First-principles data

HISS run on substitutional nitrogen impurity (N_O) in low-density (5.53 g cm⁻³) amorphous InGaZnO4, at an O site originally bonded to Zn at 1.96 Å, In at 2.05 Å, In at 2.07 Å (remark: a learned potential made the glass; not checked against measurements, and a related check on crystals missed; a single hole may be bound too weakly; one site in one model) finished: charge-state transition level (-/0) under the CBM = 0.84 eV, charge-state transition level (-/0) referenced to the VBM = 2.46 eV